Computed values

hafnium zirconium oxide HfZrO4 (#7), Al_{Hf}–La_{Hf} pair, polar orthorhombic phase, Hf and Zr in alternate (001) planes, charge -1, spin 1/2, about C1 symmetry, nucleus: O with 2 Hf at 2.05 to 2.13 Å and 1 Zr at 2.17 Å, 4.86 Å from the atom with the most spin by HSE06 (remark: this charge is never the stable one) => ¹⁷O hyperfine coupling (Axx + Ayy + Azz)/3 -3.57 MHz, anisotropic part b of the ¹⁷O hyperfine interaction (A∥ = a_iso + 2b) -3.22 MHz, ¹⁷O quadrupole coupling constant 1.34 MHz, EFG asymmetry (Vxx − Vyy)/Vzz 0.52, N↑ − N↓ in the atom's Voronoi cell 0.018 electrons, site-projected net spin of s character (PAW sphere) 0.001 electrons
α-Al2O3 (R-3c), Nb on Al's site, charge 0, spin 1, about C3 symmetry, nucleus: O with 3 Al at 1.82 to 1.97 Å and 1 Nb at 2.04 Å, 2.04 Å from the atom with the most spin, mean of 3 alike by r2SCAN on HSE06 geometries (remark: in a test radical the isotropic part was over 25% off the all-electron value) => ¹⁷O hyperfine coupling (Axx + Ayy + Azz)/3 -2.40 MHz, anisotropic part b of the ¹⁷O hyperfine interaction (A∥ = a_iso + 2b) 1.99 MHz
monoclinic HfO2 (#14), Mg_{Hf}–Ti_{Hf} pair, charge -1, spin 1/2, about C1 symmetry, nucleus: O with 3 Hf at 2.03 to 2.16 Å, 2.9 Å from the atom with the most spin by DD-PBE0 on HSE06 geometries (remark: this charge is never the stable one) => ¹⁷O hyperfine coupling (Axx + Ayy + Azz)/3 -3.97 MHz, anisotropic part b of the ¹⁷O hyperfine interaction (A∥ = a_iso + 2b) -4.82 MHz, ¹⁷O quadrupole coupling constant -0.96 MHz, N↑ − N↓ in the atom's Voronoi cell 0.026 electrons
monoclinic ZrO2 (#14), Ga_{Zr}–Sc_{Zr} pair, charge -1, spin 1/2, about C1 symmetry, nucleus: O with 1 Ga at 2.11 Å, 1 Zr at 2.28 Å and 1 Sc at 2.29 Å, with the most spin by PBEsol on HSE06 geometries (remark: this charge is never the stable one) => ¹⁷O hyperfine coupling (Axx + Ayy + Azz)/3 -24.8 MHz, anisotropic part b of the ¹⁷O hyperfine interaction (A∥ = a_iso + 2b) -95.9 MHz, ¹⁷O quadrupole coupling constant -9.74 MHz, N↑ − N↓ in the atom's Voronoi cell 0.671 electrons